{"compound": "amorphous indium gallium zinc oxide with an atomic ratio of In:Ga:Zn = 2:3:1", "system": "Ga atom (bonded to 5 O at 1.90 to 2.06 Å), pristine structure from quench run 6", "method": "r2SCAN with semicore states", "remark": "such values missed their lab check; a learned potential made the glass", "quadrupole interaction constant C_Q of the ⁷¹Ga nucleus [MHz]": 13.9}
{"compound": "amorphous oxide of In and Ga in the atomic ratio 1:5", "system": "Ga atom (bonded to 5 O at 1.88 to 1.99 Å), pristine structure from quench run 8", "method": "LAK on r2SCAN geometries", "remark": "such values missed their lab check; a learned potential made the glass", "quadrupole interaction constant C_Q of the ⁷¹Ga nucleus [MHz]": 29.5}
{"compound": "amorphous oxide of Ga and Zn in the atomic ratio 5:1", "system": "Ga atom (with a share of the trapped electrons; neighbours O at 1.84, 1.93 and 2.10 Å; nearest metal Ga at 2.49 Å; 1.67 Å from the defect) at an O vacancy (charge 0; the missing O was bonded to 3 Ga; nearest metals Ga at 1.2 Å, Ga at 1.7 Å, Ga at 2.6 Å, Ga at 3.1 Å and Ga at 3.1 Å)", "method": "LAK on r2SCAN geometries", "remark": "such values missed their lab check; a learned potential made the glass; includes a lasting rearrangement of the glass; the sign means little, as η is near 1", "quadrupole interaction constant C_Q of the ⁷¹Ga nucleus [MHz]": 28.4, "EFG tensor asymmetry": 0.91}
{"compound": "amorphous In-Ga-Zn oxide (In:Ga:Zn = 3:2:1)", "system": "Ga atom (bonded to 4 O at 1.82 to 1.89 Å), defect-free, quenched sample 6", "method": "LAK on r2SCAN geometries", "remark": "such values missed their lab check; a learned potential made the glass", "quadrupole interaction constant C_Q of the ⁷¹Ga nucleus [MHz]": 13.3}
{"compound": "amorphous Ga2O3 (a-Ga2O3)", "system": "Ga atom (bonded to 4 O; 3.04 Å from the defect) at interstitial H (charge -1; as H on metal; nearest metals Ga at 1.5 Å, Ga at 2.5 Å, Ga at 2.8 Å, Ga at 3.0 Å and Ga at 3.2 Å)", "method": "LAK on r2SCAN geometries", "remark": "such values missed their lab check; a learned potential made the glass; usually not the lowest form at this charge; includes a lasting rearrangement of the glass", "quadrupole interaction constant C_Q of the ⁷¹Ga nucleus [MHz]": -7.2}
{"compound": "amorphous oxide of Ga and Zn in the atomic ratio 2:1", "system": "Ga atom (bonded to 5 O at 1.85 to 2.07 Å), pristine structure from quench run 3", "method": "r2SCAN with semicore states", "remark": "such values missed their lab check; a learned potential made the glass", "quadrupole interaction constant C_Q of the ⁷¹Ga nucleus [MHz]": 20.8}
{"compound": "amorphous indium gallium zinc oxide with an atomic ratio of In:Ga:Zn = 1:4:1", "system": "Ga atom (bonded to 4 O; 3.53 Å from the defect) at an O vacancy holding one H (charge -1; as H on metal; the missing O was bonded to 1 In and 2 Ga; nearest metals Ga at 1.8 Å, Ga at 2.0 Å, In at 2.5 Å, Zn at 3.3 Å and Ga at 3.4 Å)", "method": "LAK on r2SCAN geometries", "remark": "such values missed their lab check; a learned potential made the glass; it may ionize in a larger cell; metals trap two of the electrons, and in HSE06 such forms are almost never as stable as charge +1", "quadrupole interaction constant C_Q of the ⁷¹Ga nucleus [MHz]": -21.1}
{"compound": "amorphous oxide of In and Ga in the atomic ratio 2:1", "system": "Ga atom (bonded to 4 O at 1.82 to 1.94 Å) (the lower in coupling of 2 such), pristine structure from quench run 5", "method": "LAK on r2SCAN geometries", "remark": "such values missed their lab check; a learned potential made the glass", "quadrupole interaction constant C_Q of the ⁷¹Ga nucleus [MHz]": 14.1}
{"compound": "amorphous In-Ga oxide (In:Ga = 1:2)", "system": "Ga atom (bonded to 5 O; 3.93 Å from the defect) at an O vacancy holding one H (charge -1; as H on metal; the missing O was bonded to 1 In and 2 Ga; nearest metals Ga at 1.6 Å, In at 1.7 Å, Ga at 2.1 Å, Ga at 3.2 Å and Ga at 3.8 Å)", "method": "LAK on r2SCAN geometries", "remark": "such values missed their lab check; a learned potential made the glass; metals trap two of the electrons, and in HSE06 such forms are almost never as stable as charge +1", "quadrupole interaction constant C_Q of the ⁷¹Ga nucleus [MHz]": -23.4}
{"compound": "amorphous In-Ga oxide (In:Ga = 1:1)", "system": "Ga atom (with a share of the trapped electrons; neighbours O at 1.84, 1.92 and 1.96 Å; nearest metal In at 2.62 Å; 1.5 Å from the defect) at an O vacancy holding one H (charge -1; as H on metal; the missing O was bonded to 2 In and 1 Ga; nearest metals Ga at 1.5 Å, In at 1.8 Å, In at 2.3 Å, Ga at 3.0 Å and Ga at 3.3 Å)", "method": "LAK on r2SCAN geometries", "remark": "such values missed their lab check; a learned potential made the glass; it may ionize in a larger cell; metals trap two of the electrons, and in HSE06 such forms are almost never as stable as charge +1", "quadrupole interaction constant C_Q of the ⁷¹Ga nucleus [MHz]": -20.9, "EFG tensor asymmetry": 0.20}
{"compound": "amorphous oxide of Ga and Zn in the atomic ratio 1:1", "system": "Ga atom (bonded to 4 O; 2.07 Å from the defect) at an O vacancy holding one H (charge +1; as H on metal; the missing O was bonded to 2 Ga and 1 Zn; nearest metals Ga at 1.5 Å, Ga at 2.1 Å, Zn at 2.3 Å, Ga at 3.3 Å and Ga at 3.4 Å)", "method": "HSE06 on r2SCAN geometries", "remark": "such values missed their lab check; a learned potential made the glass", "quadrupole interaction constant C_Q of the ⁷¹Ga nucleus [MHz]": 20.9}